DFT results

Sr4SeTe2S [Cmmm] / DFT-PBEsol / bulk modulus B0 41 GPa
orthorhombic silicon disulfide [Ibam, #72], +5.4% [100]/[010] shear strain / DSH (remark: doubtful: differences from other cells or methods may come from unequal k-meshes, smearings or other settings) / theoretical direct band gap 5.171 eV